Computed values

compound, symmetry, method, remark, energy of mixing from ZnPt2Si2 and ZnPd2Si2 in the C2/m structure [meV/atom]
ZnPdPtSi₂, #5, DFT (LDA), doubtful: it includes the strain energy of another functional's geometry, -6.490